Simulation summary

Q: What does PBEsol on HSE06 geometries give for H_{i}–In_{Hf} in monoclinic HfO2 [P21/c] (charge -1, spin 1/2, about C1 symmetry, nucleus: Hf with 7 O at 2.05 to 2.23 Å, 3.35 Å from the atom with the most spin) (remark: this charge is never the stable one)?
A: The net spin within the atom's Voronoi cell is 0.040 electrons.